Calculated properties

We ran MGGAC on orthorhombic Al3BP3As (space group #25) (remark: doubtful) and found that its hole eff. mass (directional harmonic avg.) is 0.376 m0.